crystal & space group & method & result \\
\hline
ZnFe(CO3)2 & P-1 & r2SCAN+U & VB1–VB2 splitting in the spin channel of the VBM 0.84 eV \\
Sr3In2Sn3 & Cmcm, #63 & r2SCAN meta-GGA & resistivity × MFP, worst axis 71.1 ×10⁻¹⁶ Ω m² \\